DFT results

Crystal & Symmetry & Case & Method & Remark & Calculated energy band gap [eV] & observed \\
\hline
HfTaSe4 & P-3m1 & +1% biaxial strain in the (0001) plane & HSE06+D3(BJ) & - & 0.00 & - \\
Mn$_{3}$Co$_{3}$Ni$_{2}$ & Immm & +1% (100) biaxial strain & HSE12s & - & 0.00 & - \\
PdCo$_{2}$PtGe$_{2}$ & Amm2 & external pressure of 3 GPa & vdW-DF2 & - & 0.00 & - \\
ZrPdNiAl & P-6m2 & - & LAK & - & 0.00 & - \\
NbIrCo & P6$_{3}$/mmc & - & AM05 & - & 0.00 & - \\
Li$_{2}$TlAsS$_{4}$ & I-42m & - & DD-r²SCANH & - & 2.73 & - \\
AgNbO3 & R-3 & - & r²SCANh & - & 3.53 & AgNbO3 (perovskite): band gap 2.8 eV \\
VCr$_{5}$Sn$_{2}$ & P-4m2 & lattice fixed to that of VMo$_{5}$Sn$_{2}$ & DFT-PBEsol & doubtful & 0.00 & - \\
Ga5As2Sb3 & R3m & +0.75% biaxial strain in the (0001) plane & r²SCAN+D3(BJ) & - & 0.00 & - \\
BaCu$_{2}$TiS$_{4}$ & I222 & - & evGW@r²SCAN & - & 2.40 & - \\
AlBN$_{2}$ & P-6m2 & - & DFT (LDA) & - & 1.67 & - \\
Ga$_{4}$Se$_{3}$S & P6$_{3}$mc & under uniaxial strain of -2.4% in the [1-100] direction & HSE06+D3(BJ) & - & 1.90 & - \\
SnGeSi$_{4}$N$_{8}$ & Pm & under uniaxial strain of -0.5% in the [100] direction & GFN1-xTB (tight binding) & - & 1.83 & - \\
Hg2CuTi-type Mn$_{2}$CoGe & - & uniaxially strained by +3.6% along [110], zero transverse strain & PBEsol+DMFT & - & 0.00 & - \\
WMn$_{2}$Ge & P4/mmm & +1.5% (001) biaxial strain & DFT-HSE06 & - & 0.00 & - \\
C$_{6}$H$_{12}$Cl$_{2}$HgN$_{4}$O$_{3}$ & P-1 & - & r²SCAN+rVV10 & - & 3.31 & - \\
ZrTi$_{3}$Bi$_{2}$P$_{2}$ & P3m1 & - & WC & - & 0.00 & - \\
Cs$_{2}$CdSbH & P2$_{1}$/m & lattice fixed to that of Cs$_{2}$CdAsH & HSE12s & - & 1.62 & - \\
Ni8PdAu3 & P-6m2 & - & DFT (LDA) & - & 0.00 & - \\
Ag$_{2}$CaBr$_{4}$ & C2/m & - & DD-r²SCANH & - & 4.41 & - \\
YMnFeGe2 & I-4m2 & -0.75% biaxial strain in the (001) plane & HISS & - & 0.00 & - \\
C10H14O4Pt & P-1 & - & HSE12 & - & 4.02 & - \\
AgGaTe2 & Amm2 & -2.4% uniaxial strain along [010] & DFT-HSE06 & - & 0.00 & unstrained AgGaTe2 (chalcopyrite, I-42d): band gap 1.32 eV (298 K, direct) \\
Zr$_{8}$Au$_{2}$GaPd & P422 & lattice fixed to that of Zr$_{8}$Cu$_{2}$GaPd & DFT-PBEsol & - & 0.00 & - \\
SiBi$_{4}$Te$_{7}$ & P-3m1 & external pressure of 2 GPa & SCAN & - & 0.33 & - \\
HfSiO$_{4}$ (hafnium orthosilicate) & Cmmm & -2.4% (010) biaxial strain & mBJ & - & 3.70 & unstrained HfSiO4 (amorphous): band gap 6.0 eV \\
InAl$_{2}$P$_{3}$ & C2/m & external pressure of 1.5 GPa & DFT-HSE06 & - & 1.16 & - \\
Pt$_{2}$RhCoAl$_{4}$ & Cmmm & - & DFT-HSE06 & - & 0.00 & - \\
Heusler TaCo$_{2}$Al & - & +1% (110) biaxial strain & OFR2 & - & 0.00 & - \\
Hf2Ir3Ni3 & Pmmm & +1.5% biaxial strain in the (010) plane, other dimensions held & MS-PBEl & - & 0.00 & - \\
Sr3V2Se7 & I4/mmm & at 4.5 GPa & DFT-HSE06 & - & 0.00 & - \\
CTe2 & P42/mnm & at 2 GPa & TASK & - & 0.87 & - \\